Computed values

1. bare Cu(111) surface, reaction [CH3S]* + Hf(NMe2)4 → NMe2* + [CH3S]Hf(NMe2)3 (Hf(NMe2)4 = tetrakis(dimethylamido)hafnium) at a full inhibitor layer of methanethiol (bound by MeSH → CH3S* + ½ H2; 6.1 per nm²), less one molecule per cell,, 1.48 nm² of surface per supercell: r2SCAN+rVV10 Bader atomic charge of the Cu atom taking part in the reaction, at the transition state 0.24 e, Bader atomic charge of the S atom taking part in the reaction, at the transition state -0.52 e, Bader atomic charge of the Hf atom taking part in the reaction, at the transition state 2.38 e, Bader atomic charge of the N atom taking part in the reaction, at the transition state -1.11 e